Calculated properties

At the r2SCAN level, orthorhombic Cd3Se2Te (Imm2) (remark: without LO-TO splitting) shows an ω_max(Γ) of 183 cm⁻¹.
According to r2SCAN, orthorhombic ordered Zr0.25Hf0.75C (Cmmm) (using the ZrTa3C4 cell parameters) has an electrical resistivity at 300 K of 10.7 μΩ-cm.
At the HSE06 level, Mo2In3Sb (Fmm2) (remark: without LO-TO splitting) shows an ω_max(Γ) of 244 cm⁻¹.
At the r²SCAN+SOC level, orthorhombic Ag4In3La2Zn (Amm2) (remark: doubtful) shows a density of electronic states g(E) within roughly 0.2 eV on either side of the Fermi level of 0.587 states/eV per atom.
According to r2SCAN, rhombohedral MgSe3Si (R-3) has a formation energy per atom of -0.71 eV per atom.
According to HLE17, tetragonal At2Hg (P42/nmc) has a theoretical min. direct gap of 1.102 eV.
At the SCAN+rVV10 level, trigonal HfMgN2 (P3m1) shows a formation energy per atom of -1.68 eV per atom.
Experiment gives SiZr3 (P42/n) a formation enthalpy of -52 kcal/mol (single crystal, 298.15 K). According to HSE06, cubic SiZr3 (Pm-3n) has a formation energy per atom of -0.34 eV per atom.